With PET-MAD-S 1.6 (machine-learned potential), we obtain for Zr8Si7Ge (space group C2/m) a lowest zone-center optical phonon frequency (negative if imaginary) of -117.2 1/cm.
Calculations on HfZr2TiO8 (space group No. 82) with r2SCAN meta-GGA yield an atomic volume of 11.0 Å³ per atom.
With GFN1-xTB (tight binding), we obtain for Sn5Ge11 (space group No. 25) (under biaxial strain of +1.5% in the (010) plane) an atomic volume of 27.0 Å³ per atom.
Calculations on In2GaSb3 (space group Imm2) with DFT-LDA (remark: without LO-TO splitting) yield a highest Γ-point phonon frequency of 211 1/cm.